DFT results

r2SCAN gives InSi₁₈As₆ (C2/m, #12) a formation enthalpy of 0.0 eV atom⁻¹.
r2SCAN+rVV10 predicts that a (010) slab of InNHCl (Pmn2₁, #31) has a semi-local DFT ionization potential (IP) of 6.93 eV and a depth of the conduction band minimum below the vacuum level in semilocal DFT of 4.59 eV.
the study of a defect (r2SCAN, against HSE06's band edges) gives the point defect Hᵢ in Sr₄Sb₂O (I4mm, #107) a defect formation energy E_f (E_F at midgap, most favorable chemical potentials) of 1.20 eV.
r2SCAN predicts that Ti₂Ru₂PtTe (I4/mmm, #139) has a net magnetic moment μ of 0.0 μ_B/atom.
r2SCAN gives BaRuO₃ (Pmn2₁, #31) a G of 38 GPa and a tensile modulus of 98 GPa.
r2SCAN gives the (110) surface of HgCd3Ta4O14 (C2/m) (remark: may be polar) a specific surface energy of 1.2 J m-2.
r2SCAN+rVV10 gives Al₂Si₇C₇N₂ (P3m1, #156) a bulk modulus K of 224 GPa.
r2SCAN+rVV10 predicts that half-Heusler TaFeSb has a volume of 17 Å3/atom.
r2SCAN gives CuTaO₃ (C2/m, #12) a G of 26 GPa and a tensile modulus of 69 GPa.
r2SCAN gives LaSc₃TaCN₄ (C2/m, #12) a bulk modulus K of 157 GPa.
r2SCAN gives Li₂Zr₆Ta₃C₆O₆ (C2/m, #12) a crystal density of 7.67 g/cm3, an E_coh per atom of 7.32 eV atom⁻¹ and a D(E_F) of 0.139 per eV per atom.
r2SCAN gives Ca₂YAl₃Hf₂O₁₂ (I4₁/acd, #142) a formation enthalpy of -3.6 eV atom⁻¹.